{"compound": "CrB-type YSi", "method": "r2SCAN meta-GGA", "vibrational free energy (50 K) [meV/atom]": 39, "vibrational free energy (100 K) [meV/atom]": 36, "vibrational free energy (200 K) [meV/atom]": 22, "vibrational free energy (298 K) [meV/atom]": -2, "vibrational free energy (600 K) [meV/atom]": -118, "vibrational free energy (1000 K) [meV/atom]": -330}
{"compound": "HfSnO3", "space_group": "R-3", "system": "n-type conduction", "method": "HSE06+SOC", "Seebeck coefficient at 300 K (doping 1e+18 per cm³) [μV/K]": -670, "Seebeck coefficient at 300 K (doping 1e+19 per cm³) [μV/K]": -472, "Seebeck coefficient at 300 K (doping 1e+20 per cm³) [μV/K]": -274, "Seebeck coefficient at 300 K (doping 1e+21 per cm³) [μV/K]": -87}